DFT results

## amorphous Ga-Zn oxide (Ga:Zn = 1:1), Ga atom (bonded to 4 O at 1.81 to 1.92 Å) (the 2nd highest in coupling of 6 such), defect-free, quenched sample 3
r2SCAN results
remark: such values missed their lab check; a learned potential made the glass
⁷¹Ga quadrupolar coupling constant C_Q: 13.9 MHz
quadrupolar asymmetry parameter η_Q: 0.87

## orthorhombic (Pca2_1) Hf0.5Zr0.5O2(001) ferroelectric capacitor with Ta-terminated TaN(111) electrodes at zero bias, 8 cation planes thick, ordered alloy, rock-salt TaN strained to fit the film, abrupt single-domain model, polarization counted from cubic fluorite, with 1/2 O added and 1/2 H added for each outermost cation at its top interface, polarized away from the top interface
TASK on r2SCAN+rVV10 geometries results
remark: not checked against measurements; an electrode reconstructed; an electrode reconstructed in the reference capacitor
change in electron barrier height at the top interface relative to the stoichiometric interface: -0.82 eV

## the reaction Rh(cod)(Cp)* → Rh(cod)* + (Cp)* on Rh(211) precovered with 7.9 O per nm², 1.78 nm² cell, cod: 1,5-cyclooctadiene
rev-vdW-DF2 results
remark: this method missed its lab check on clean surfaces' barriers; the layer rearranges into a higher form than its reference, and a lower one may exist; the top lies below the separated reactants or products
energy of the activated complex relative to the reactant in the gas phase: -1.09 eV
ΔE_TS relative to the clean surface (gas-phase reference for both): 1.84 eV

## tungsten nitride WN in Pm-3m, cubic, migration of the Pd interstitial
r2SCAN results
Bader charge of Pd in the lowest-energy configuration: 0.33 e
magnetic moment of the palladium atom in the minimum-energy configuration: 0.24 μB
relaxation volume Ω_rel of the lowest-energy state: 9.6 Å³
minimum Pd-N distance in the ground state: 2.09 Å